{"compound": "Mg substituting for Cu at the Σ5 (210)[001] symmetric tilt grain boundary in fcc Cu", "system": "one Mg atom per 0.14 nm² of boundary, pulled along its normal at 0 K with the lateral lattice held, 30-site bicrystal 3.6 Å across at its narrowest with boundaries 12 Å apart, strain counted from the clean bicrystal's length, tension positive", "method": "GGA-PBEsol", "remark": "not fully relaxed", "σn at ε = 24% [GPa]": 8.5}